crystal  symmetry  case  method  remark  result
cubic Y<sub>2</sub>O<sub>3</sub>  No. 206  V<sub>O</sub>–N<sub>O</sub>, charge 0, spin 1/2, about C1 symmetry, nucleus: O with 4 Y at 2.23 to 2.30 Å, 2.23 Å from the atom with the most spin  PBEsol on HSE06 geometries  -  isotropic ¹⁷O hyperfine constant A<sub>iso</sub> -8.58 MHz; ¹⁷O anisotropic HFCC A<sub>aniso</sub> (A∥ = A<sub>iso</sub> + 2A_aniso) -1.60 MHz; electric quadrupole interaction constant eQV_zz/h of O-17 -0.76 MHz; net unpaired spin inside the atomic Voronoi polyhedron 0.011 electrons
ordered Hf<sub>0.5</sub>Zr<sub>0.5</sub>O<sub>2</sub>  No. 7  Y<sub>Zr</sub>–F<sub>O</sub>, polar orthorhombic phase, Hf and Zr in alternate (001) planes, charge -1, spin 1/2, on the O site with 1 Hf and 2 Zr at a mean 2.11 Å, about C1 symmetry, nucleus: O with 2 Zr at 2.01 to 2.21 Å and 1 Hf at 2.08 Å, 2.21 Å from the atom with the most spin  DD-PBE0 on HSE06 geometries  this charge is never the stable one  isotropic ¹⁷O hyperfine constant A<sub>iso</sub> -4.21 MHz; ¹⁷O anisotropic HFCC A<sub>aniso</sub> (A∥ = A<sub>iso</sub> + 2A_aniso) -3.56 MHz; electric quadrupole interaction constant eQV_zz/h of O-17 1.74 MHz; net unpaired spin inside the atomic Voronoi polyhedron 0.054 electrons
α-quartz SiO<sub>2</sub>  -  K<sub>i</sub>–Mg<sub>Si</sub>, charge 0, spin 1/2, about C1 symmetry, nucleus: O with 1 Si at 1.61 Å, 1 Mg at 2.03 Å and 1 K at 2.43 Å, 2.37 Å from the atom with the most spin  HSE06  HSE06, which gave the structure, may spread the hole too far  isotropic ¹⁷O hyperfine constant A<sub>iso</sub> -77.2 MHz; ¹⁷O anisotropic HFCC A<sub>aniso</sub> (A∥ = A<sub>iso</sub> + 2A_aniso) -55.7 MHz; electric quadrupole interaction constant eQV_zz/h of O-17 -6.16 MHz; η<sub>Q</sub> 0.87; net unpaired spin inside the atomic Voronoi polyhedron 0.348 electrons; atomic s spin population ρ<sub>s</sub> (PAW sphere) 0.012 electrons
hafnon (HfSiO<sub>4</sub>)  -  B<sub>Si</sub>–B<sub>Si</sub>, charge -1, spin 1/2, about C1 symmetry, nucleus: O with 1 B at 1.44 Å and 2 Hf at 2.13 to 2.21 Å, 2.48 Å from the atom with the most spin  PBEsol on HSE06 geometries  this charge is never the stable one  isotropic ¹⁷O hyperfine constant A<sub>iso</sub> -3.74 MHz; ¹⁷O anisotropic HFCC A<sub>aniso</sub> (A∥ = A<sub>iso</sub> + 2A_aniso) -16.4 MHz; electric quadrupole interaction constant eQV_zz/h of O-17 -2.65 MHz; net unpaired spin inside the atomic Voronoi polyhedron 0.105 electrons
α-Al<sub>2</sub>O<sub>3</sub>  No. 167  H<sub>i</sub>–Zr<sub>Al</sub>, charge -1, spin 1/2, about C1 symmetry, nucleus: O with 3 Al at 1.81 to 1.90 Å and 1 Zr at 2.11 Å, 2.11 Å from the atom with the most spin  HSE06  -  isotropic ¹⁷O hyperfine constant A<sub>iso</sub> 2.27 MHz; ¹⁷O anisotropic HFCC A<sub>aniso</sub> (A∥ = A<sub>iso</sub> + 2A_aniso) -5.31 MHz; electric quadrupole interaction constant eQV_zz/h of O-17 2.53 MHz; η<sub>Q</sub> 0.75; net unpaired spin inside the atomic Voronoi polyhedron 0.058 electrons; site-projected net spin of p character (PAW sphere) 0.013 electrons
monoclinic HfO<sub>2</sub>  No. 14  Sc<sub>Hf</sub>–La<sub>Hf</sub>, charge -1, spin 1/2, about C1 symmetry, nucleus: O with 1 Sc at 2.04 Å, 1 Hf at 2.07 Å, 1 O at 2.11 Å and 1 La at 2.35 Å, with the most spin  PBEsol on HSE06 geometries  this charge is never the stable one  isotropic ¹⁷O hyperfine constant A<sub>iso</sub> -40.2 MHz; ¹⁷O anisotropic HFCC A<sub>aniso</sub> (A∥ = A<sub>iso</sub> + 2A_aniso) -68.2 MHz; electric quadrupole interaction constant eQV_zz/h of O-17 -6.69 MHz; net unpaired spin inside the atomic Voronoi polyhedron 0.430 electrons
hexagonal La2O3  P-3m1  F on O's site next to a vacancy of O, charge -2, spin 3/2, on the O site with 6 La at a mean 2.73 Å and the O site with 4 La at a mean 2.39 Å, about Cs symmetry, nucleus: O with 4 La at 2.30 to 2.48 Å, 4.63 Å from the atom with the most spin  DD-PBE0 on HSE06 geometries  the ground state is unsure  isotropic ¹⁷O hyperfine constant A<sub>iso</sub> -1.17 MHz; ¹⁷O anisotropic HFCC A<sub>aniso</sub> (A∥ = A<sub>iso</sub> + 2A_aniso) 1.09 MHz; electric quadrupole interaction constant eQV_zz/h of O-17 -1.28 MHz; net unpaired spin inside the atomic Voronoi polyhedron 0.123 electrons
MgO  No. 225  V<sub>O</sub>–Na<sub>Mg</sub>, charge 0, spin 1/2, about C4v symmetry, nucleus: O with 5 Mg at 2.02 to 2.11 Å and 1 Na at 2.21 Å, 4.8 Å from the atom with the most spin, mean of 4 alike  PBEsol on HSE06 geometries  -  isotropic ¹⁷O hyperfine constant A<sub>iso</sub> -9.17 MHz; ¹⁷O anisotropic HFCC A<sub>aniso</sub> (A∥ = A<sub>iso</sub> + 2A_aniso) -1.79 MHz; electric quadrupole interaction constant eQV_zz/h of O-17 1.10 MHz; net unpaired spin inside the atomic Voronoi polyhedron 0.012 electrons
tetragonal GeO<sub>2</sub>  -  N<sub>O</sub>–N<sub>O</sub>, charge 0, spin 1, about C2h symmetry, nucleus: O with 3 Ge at 1.86 to 1.91 Å, 2.89 Å from the atom with the most spin, mean of 4 alike  r²SCAN on HSE06 geometries  in a test radical the isotropic part was over 25% off the all-electron value  isotropic ¹⁷O hyperfine constant A<sub>iso</sub> 1.56 MHz; ¹⁷O anisotropic HFCC A<sub>aniso</sub> (A∥ = A<sub>iso</sub> + 2A_aniso) 0.16 MHz
monoclinic Ga<sub>2</sub>O<sub>3</sub>  -  Pd<sub>Ga</sub>, charge 0, spin 1/2, on the Ga site with 6 O at a mean 2.00 Å, about C1 symmetry, nucleus: O with 3 Ga at 1.88 to 2.10 Å and 1 Pd at 2.06 Å, 2.06 Å from the atom with the most spin  r²SCAN on HSE06 geometries  in a test radical the isotropic part was over 25% off the all-electron value  isotropic ¹⁷O hyperfine constant A<sub>iso</sub> -22.1 MHz; ¹⁷O anisotropic HFCC A<sub>aniso</sub> (A∥ = A<sub>iso</sub> + 2A_aniso) -4.59 MHz
monoclinic ZrO<sub>2</sub>  -  O<sub>i</sub>–Hf<sub>Zr</sub>, charge +1, spin 1/2, about C1 symmetry, nucleus: O with 1 O at 1.37 Å, 2 Zr at 2.19 to 2.58 Å and 1 Hf at 2.81 Å, part of the defect and with the most spin  PBEsol on HSE06 geometries  this charge is never the stable one  isotropic ¹⁷O hyperfine constant A<sub>iso</sub> -20.9 MHz; ¹⁷O anisotropic HFCC A<sub>aniso</sub> (A∥ = A<sub>iso</sub> + 2A_aniso) -82.9 MHz; net unpaired spin inside the atomic Voronoi polyhedron 0.457 electrons
anatase (TiO<sub>2</sub>)  -  H<sub>i</sub>–Mg<sub>Ti</sub>, charge 0, spin 1/2, about Cs symmetry, nucleus: O with 2 Ti at 2.06 Å and 1 Mg at 2.18 Å, with the most spin  HSE06  this charge is never the stable one  isotropic ¹⁷O hyperfine constant A<sub>iso</sub> -49.0 MHz; ¹⁷O anisotropic HFCC A<sub>aniso</sub> (A∥ = A<sub>iso</sub> + 2A_aniso) -131 MHz; electric quadrupole interaction constant eQV_zz/h of O-17 -14.8 MHz; η<sub>Q</sub> 0.30; net unpaired spin inside the atomic Voronoi polyhedron 0.895 electrons; atomic s spin population ρ<sub>s</sub> (PAW sphere) 0.013 electrons